Calculated properties

Hdmap adsorbed on Al-terminated Ni2Al3(10-11), Hdmap: 1-dimethylamino-2-propanol; rev-vdW-DF2; shortest bond from adsorbate O to surface Al 2.02 Å; shortest bond from adsorbate N to surface Al 2.29 Å; longest C-C bond length within the adsorbate 1.54 Å; C-O bond length within the adsorbate 1.47 Å; longest C-N bond length within the adsorbate 1.50 Å